DFT results

* Mg2Pd4Pt2B (I4/mmm): hybrid DFT (HSE06) (remark: doubtful: it includes the strain energy of another functional's geometry) formation enthalpy -0.79 eV atom⁻¹
* monoclinic La2Pd2Au3 (C2/m, #12): DFT (LDA) (remark: doubtful: it includes the strain energy of another functional's geometry) formation enthalpy -0.74 eV atom⁻¹
* hexagonal HfAuAl (P-6m2, #187): DFT (r2SCAN) formation enthalpy -0.61 eV atom⁻¹
* Sc4C2Bi (R-3m): DFT (LDA) (remark: doubtful: it includes the strain energy of another functional's geometry) formation enthalpy -0.59 eV atom⁻¹
* monoclinic PbSbO2I (P2_1/m, #11): AM05 formation enthalpy -1.12 eV atom⁻¹
* Ba4Ta2O9 (P63/m): TPSS (remark: doubtful: it includes the strain energy of another functional's geometry) formation enthalpy -3.02 eV atom⁻¹
* HfZrAg2 (P4mm): OFR2 (remark: doubtful: it includes the strain energy of another functional's geometry) formation enthalpy -0.13 eV atom⁻¹
* tetragonal CaMgYZn (P4mm, #99): DFT (LDA) (remark: doubtful: it includes the strain energy of another functional's geometry) formation enthalpy -0.18 eV atom⁻¹